[HSE06 (partly with r²SCAN force constants) + T-matrix and Boltzmann transport] C in Fd-3m, substitutional fluorine (F_C), charge state +1, free-carrier scattering neglected, defect concentration 1 × 10²⁰ cm⁻³ (remark: the same calculation in r2SCAN missed its lab check on dopants that give free carriers; from a small supercell, whose images affect the defect strongly): reduction of the lattice thermal conductivity at 300 K = 74 %, added thermal resistivity at 300 K = 1.1 m K/kW
[PBEsol (partly with r²SCAN force constants) + T-matrix and Boltzmann transport] ZnInGaO4 in R3m, antimony incorporated on the zinc sublattice (Sb_Zn), ordered cell, q = +3, no phonon-electron scattering, n_def = 1e20 cm⁻³, isotropic average (remark: the same calculation in r2SCAN missed its lab check on dopants that give free carriers; the defect's scattering is probably a little low; the real, disordered material conducts heat much less well; probably a little high, from the phonon mesh): reduction of the lattice thermal conductivity at 300 K = 25 %, added thermal resistivity at 300 K = 14 m K/kW
[PBEsol (partly with r²SCAN force constants) + T-matrix and Boltzmann transport] wurtzite ZnO, sulfur incorporated on the oxygen sublattice (S_O), neutral defects, 1 × 10²⁰ cm⁻³, directionally averaged (remark: the same calculation in r2SCAN missed its lab check): reduction of the lattice thermal conductivity at 300 K = 18 %, added thermal resistivity at 300 K = 4.9 m K/kW
[r²SCAN + T-matrix and Boltzmann transport] cubic GaAs, molybdenum in an interstitial position (Mo_i), neutral defects at 1e20 cm⁻³ (remark: this method missed its lab check): reduction of the lattice thermal conductivity at 300 K = 49 %, added thermal resistivity at 300 K = 23 m K/kW
[PBEsol (partly with r²SCAN force constants) + T-matrix and Boltzmann transport] 3C-SiC, iron incorporated on the silicon sublattice (Fe_Si), neutral defects at 1e20 cm⁻³ (remark: the same calculation in r2SCAN missed its lab check; may not be converged in the phonon mesh; from a small supercell, whose images affect the defect strongly): reduction of the lattice thermal conductivity at 300 K = 45 %, added thermal resistivity at 300 K = 1.7 m K/kW
[r²SCAN + T-matrix and Boltzmann transport] 2H-AlN, antimony incorporated on the aluminum sublattice (Sb_Al), -2 charge state, 1 × 10²⁰ defects per cm³, excluding scattering by free carriers, isotropic average (remark: this method missed its lab check on dopants that give free carriers; the defect's scattering is probably a little low): reduction of the lattice thermal conductivity at 300 K = 76 %, added thermal resistivity at 300 K = 9.4 m K/kW
[r²SCAN + T-matrix and Boltzmann transport] cubic BN, hydrogen in an interstitial position (H_i), charge 0, 1 unpaired e⁻, defect conc. 1E20/cm³ (remark: this method missed its lab check; leaves out scattering by the defect's spin or reorientation): reduction of the lattice thermal conductivity at 300 K = 34 %, added thermal resistivity at 300 K = 0.64 m K/kW
[PBEsol (partly with r²SCAN force constants) + T-matrix and Boltzmann transport] rock-salt MgO, rhodium incorporated on the magnesium sublattice (Rh_Mg), charge state +1, free-carrier scattering neglected, defect concentration 1 × 10²⁰ cm⁻³ (remark: the same calculation in r2SCAN missed its lab check on dopants that give free carriers; the defect's scattering is probably a little low): reduction of the lattice thermal conductivity at 300 K = 23 %, added thermal resistivity at 300 K = 5.5 m K/kW
[PBEsol (partly with r²SCAN force constants) + T-matrix and Boltzmann transport] baddeleyite-type HfO2, tin incorporated on the hafnium sublattice (Sn_Hf), neutral defects, 1 × 10²⁰ cm⁻³, directionally averaged (remark: the same calculation in r2SCAN missed its lab check; the host's anharmonic force constants fit less well than usual): reduction of the lattice thermal conductivity at 300 K = 4.6 %, added thermal resistivity at 300 K = 3.6 m K/kW
[HSE06 (partly with r²SCAN force constants) + T-matrix and Boltzmann transport] Si-I, sodium in an interstitial position (Na_i), charge state +1, free-carrier scattering neglected, defect concentration 1 × 10²⁰ cm⁻³ (remark: the same calculation in r2SCAN missed its lab check on dopants that give free carriers): reduction of the lattice thermal conductivity at 300 K = 31 %, added thermal resistivity at 300 K = 2.6 m K/kW
[HSE06 (partly with r²SCAN force constants) + T-matrix and Boltzmann transport] wurtzite GaN in P63mc, selenium incorporated on the nitrogen sublattice (Se_N), +1 charge state, 1 × 10²⁰ defects per cm³, excluding scattering by free carriers, isotropic average (remark: the same calculation in r2SCAN missed its lab check on dopants that give free carriers; the defect's scattering is probably a little low): reduction of the lattice thermal conductivity at 300 K = 48 %, added thermal resistivity at 300 K = 3.9 m K/kW
[HSE06 (partly with r²SCAN force constants) + T-matrix and Boltzmann transport] α-Ga2O3 in R-3c, Mg on Ga's site, charge -1, no free-carrier scattering, 1e20 defects/cm³, averaged over directions (remark: the same calculation in r2SCAN missed its lab check on dopants that give free carriers; the defect's scattering is probably a little low): reduction of the lattice thermal conductivity at 300 K = 3.0 %, added thermal resistivity at 300 K = 2.1 m K/kW
[PBEsol (partly with r²SCAN force constants) + T-matrix and Boltzmann transport] Ge-I, substitutional zinc (Zn_Ge), charge state -2, free-carrier scattering neglected, defect concentration 1 × 10²⁰ cm⁻³ (remark: the same calculation in r2SCAN missed its lab check on dopants that give free carriers; the host's gap nearly or wholly closes in this functional; sensitive to a small gap between the defect's levels): reduction of the lattice thermal conductivity at 300 K = 24 %, added thermal resistivity at 300 K = 6.3 m K/kW
[PBEsol (partly with r²SCAN force constants) + T-matrix and Boltzmann transport] wurtzite InN in P63mc, Al on In's site, neutral, 1e20 defects/cm³, averaged over directions (remark: the same calculation in r2SCAN missed its lab check; the host's gap nearly or wholly closes in this functional): reduction of the lattice thermal conductivity at 300 K = 44 %, added thermal resistivity at 300 K = 6.9 m K/kW
[HSE06 (partly with r²SCAN force constants) + T-matrix and Boltzmann transport] bixbyite In2O3 in Ia-3, Sr on In's site, S6-symmetric In site, charge -1, no free-carrier scattering, 1e20 defects/cm³ (remark: the same calculation in r2SCAN missed its lab check on dopants that give free carriers; the defect's scattering is probably a little low): reduction of the lattice thermal conductivity at 300 K = 7.6 %, added thermal resistivity at 300 K = 6.5 m K/kW
[PBEsol (partly with r²SCAN force constants) + T-matrix and Boltzmann transport] β-Si3N4, iron incorporated on the silicon sublattice (Fe_Si), orientation-averaged, defect charge -1, spin moment 5 μB, concentration 1·10²⁰ cm⁻³, neglecting scattering by free electrons and holes (remark: the same calculation in r2SCAN missed its lab check on dopants that give free carriers; the defect's scattering is probably a little low; leaves out scattering by the defect's spin or reorientation; this method makes the pure crystal's conductivity far too high; a defect's relative effect may be much too large): reduction of the lattice thermal conductivity at 300 K = 52 %
[HSE06 (partly with r²SCAN force constants) + T-matrix and Boltzmann transport] alpha-Al2O3, tantalum incorporated on the aluminum sublattice (Ta_Al), +2 charge state, 1 × 10²⁰ defects per cm³, excluding scattering by free carriers, isotropic average (remark: the same calculation in r2SCAN missed its lab check on dopants that give free carriers; the defect's scattering is probably a little low; may not be converged in the phonon mesh): reduction of the lattice thermal conductivity at 300 K = 35 %, added thermal resistivity at 300 K = 14 m K/kW
[HSE06 (partly with r²SCAN force constants) + T-matrix and Boltzmann transport] zinc-blende InAs in F-43m, beryllium incorporated on the indium sublattice (Be_In), charge state -1, free-carrier scattering neglected, defect concentration 1 × 10²⁰ cm⁻³ (remark: the same calculation in r2SCAN missed its lab check on dopants that give free carriers; the defect's scattering is probably a little low): reduction of the lattice thermal conductivity at 300 K = 31 %, added thermal resistivity at 300 K = 16 m K/kW
[HSE06 (partly with r²SCAN force constants) + T-matrix and Boltzmann transport] zinc-blende AlP, arsenic incorporated on the aluminum sublattice (As_Al), neutral defects at 1e20 cm⁻³ (remark: the same calculation in r2SCAN missed its lab check; from a small supercell, whose images affect the defect strongly): reduction of the lattice thermal conductivity at 300 K = 66 %, added thermal resistivity at 300 K = 18 m K/kW
[r²SCAN + T-matrix and Boltzmann transport] cubic BAs in F-43m, Co on B's site, charge -1, 3 unpaired electrons, no free-carrier scattering, 1e20 defects/cm³ (remark: this method missed its lab check on dopants that give free carriers; leaves out scattering by the defect's spin or reorientation): reduction of the lattice thermal conductivity at 300 K = 89 %, added thermal resistivity at 300 K = 5.5 m K/kW